Q: What does PBEsol give for Ce2NiSi3 [P-6m2] (ε = +3% along [11-20], all other strain components zero)?
A: The N(E) within ~0.2 eV of E_F is 1.073 states/eV per atom, the E(ε) − E(0) is 9.101 meV per atom and the uniaxial tensile stress (negative in compression) is 5.405 GPa.

Task: estimate the RPBE result for rhombohedral KNbO3 [R3m].
Answer: average electron effective mass 0.93 mₑ